Simulation summary

1. amorphous SiO2 with 4.1 OH per nm², reaction O-[C3H9Si]* + HfCp2Cl2 → O-Hf(C5H5)2Cl* + [C3H9Si]Cl (HfCp2Cl2 = dichlorobis(cyclopentadienyl)hafnium) at a full inhibitor layer of (dimethylamino)trimethylsilane (bound by SiMe3(NMe2) + H* → SiC3H9* + C2H7N; 2.8 per nm²), 1.45 nm² cell, gas at 10 Pa: transition-state theory on rev-vdW-DF2//r²SCAN+rVV10 (remark: not checked against measurements; a higher saddle may lie on the way; one patch of a glass that a learned potential made; the slab has a lower form; with estimated vibrations) base-10 logarithm of the per-site net rate in s⁻¹ at 150 °C, assuming no competing reactions -30.6, base-10 logarithm of the per-site net rate in s⁻¹ at 250 °C, assuming no competing reactions -25.3, base-10 logarithm of the per-site net rate in s⁻¹ at 350 °C, assuming no competing reactions -21.8